First-principles data

## TiSSe, 2D slab
PBE results
formation enthalpy: -1.2 eV per atom

## rhombohedral Ni3PbSn (space group R-3m)
PBE results
formation enthalpy: -0.1 eV per atom